First-principles data

Compound	Symmetry	Case	Functional	Remark	Se–O nearest-neighbour bond length for charge +4 [Å]	Se off-site displacement, q = +4 [Å]	Se–Ge nearest-neighbour bond length for charge +1 [Å]	Se off-site displacement, q = +1 [Å]	Se–Ge nearest-neighbour bond length for charge 0 [Å]	Se off-site displacement, q = 0 [Å]
rutile germania	P4_2/mnm, No. 136	selenium on the oxygen site	DD-RSH-CAM	this charge state isn't settled	1.74	1.27	2.22	0.23	2.19	0.44